Calculated properties

RaGa2Br8 [C2/m] by r2SCAN+rVV10 → ΔHf -1.35 eV per atom
Ca5MnO6 [C2/m] by r2SCAN+U → max. atomic-sphere spin moment ms 4.35 Bohr magnetons
ZrTi2Ni4Sb4 [I-42m] by r²SCAN → bulk/shear modulus ratio 1.80, longitudinal sound velocity 5.41 km/s, transverse sound velocity 3.06 km/s, Debye sound velocity vD 3.40 km/s, Debye temp. 380 K, theoretical minimum κL 0.90 W/(m·K)
ordered Cs0.5Rb0.5AgBr2 [P4/mmm] by r2SCAN+rVV10 shifted to the HSE06 gap → calculated energy difference ΔE (absorption onset minus band gap) 1.96 eV, threshold energy for direct absorption of 10 per micrometer 3.59 eV, direct absorption coefficient at 589 nm 0.00 per μm, photovoltaic efficiency limit of a 0.5 μm film from direct optical transitions 1.0 %
Ag5As [Amm2] by r²SCAN → DOS at EF 0.26 per eV per atom
Rb2AgSbCl6 [P21/c] by r2SCAN+rVV10 → volume 28.6 Å³/atom
BaGeV2O8 [C2/m] by r²SCAN → 5p orbital population per Ba atom (occupied states) 5.9, DOS-weighted average of E − E_VBM over occupied Ba 5p states -10.17 eV, 4s orbital population per Ge atom (occupied states) 0.5, DOS-weighted average of E − E_VBM over occupied Ge 4s states -7.43 eV, 4p orbital population per Ge atom (occupied states) 0.9, DOS-weighted average of E − E_VBM over occupied Ge 4p states -4.78 eV
C15H17NO2S [P21] by r2SCAN+rVV10 → ΔHf -0.15 eV per atom